Computed values

Task: estimate the optB86b-vdW result for BiGeTe3 in P-31m.
Answer: formation energy -0.14 eV/atom